PBEsol gives Fe2Pt3Ni [C2/m] a mean distance from the Pt site to its 12 nearest neighbours of 2.659 Å.